Calculated properties

| crystal | system | functional | result |
|---|---|---|---|
| reactant complex of the gas-phase abstraction Co(acac)2 + OH → Co(CH3C(O)CHC(CH2)O)(acac) + H2O | quintet; acac: acetylacetonate | ωB97X-D3(BJ) | scissile C–H bond distance 1.10 Å; Mayer bond index of the C-H bond that the reaction cleaves 0.95; r_O–H (bond formed during the reaction) 3.50 Å; Mayer bond order for the oxygen–hydrogen bond established in the course of the reaction 0.00 |
| the transition state of the gas-phase oxidative addition Rh(acac)(cod) + CH4 → RhH(acac)(CH3)(cod) | singlet path; acac: acetylacetonate, cod: 1,5-cyclooctadiene | ωB97X-D3(BJ) | bond-breaking C···H distance 1.58 Å; bond order (Mayer) of the C–H bond undergoing cleavage 0.34; r_Rh–C (forming bond) 2.13 Å; forming-bond Rh-C Mayer BO 0.73; r_Rh–H (forming bond) 1.55 Å; forming-bond Rh-H Mayer BO 0.64 |